Simulation summary

- bixbyite In2O3, silicon at the indium position, S6 site of the In sublattice, net charge +1: GGA-PBEsol minimum principal value of the onsite force-constant tensor Φii of the silicon atom 15.4 eV/Å², intermediate principal value of the onsite force-constant tensor Φii of the silicon atom 18.4 eV/Å², Si self-force constant along the stiffest principal axis 18.4 eV/Å²
- zinc-blende GaAs, silicon at the arsenic position, q = -1: HSE diagonal element of the isotropic on-site force-constant matrix of Si 13.4 eV/Å²
- β-Si3N4 (P63/m): HSE minimum principal value of the onsite force-constant tensor Φii of the silicon atom 33.9 eV/Å², intermediate principal value of the onsite force-constant tensor Φii of the silicon atom 37.0 eV/Å², Si self-force constant along the stiffest principal axis 39.3 eV/Å²
- zinc-blende InAs (#216), interstitial silicon atom, q = +2: r²SCAN (remark: the host's gap nearly or wholly closes in this functional) diagonal element of the isotropic on-site force-constant matrix of Si 5.1 eV/Å²
- zinc-blende AlP (F-43m), Si on Al's site, charge +1: r²SCAN diagonal element of the isotropic on-site force-constant matrix of Si 14.2 eV/Å²
- wurtzite AlN (P63mc), Si on N's site, charge -1: r²SCAN minimum principal value of the onsite force-constant tensor Φii of the silicon atom 22.9 eV/Å², intermediate principal value of the onsite force-constant tensor Φii of the silicon atom 24.6 eV/Å², Si self-force constant along the stiffest principal axis 24.6 eV/Å²
- wurtzite BeO (#186), silicon at the beryllium position, q = +2: GGA-PBEsol (remark: the force constants are rough) minimum principal value of the onsite force-constant tensor Φii of the silicon atom 41.2 eV/Å², intermediate principal value of the onsite force-constant tensor Φii of the silicon atom 46.2 eV/Å², Si self-force constant along the stiffest principal axis 46.2 eV/Å²
- zinc-blende AlSb, silicon at the aluminum position, q = +1: HSE diagonal element of the isotropic on-site force-constant matrix of Si 10.4 eV/Å²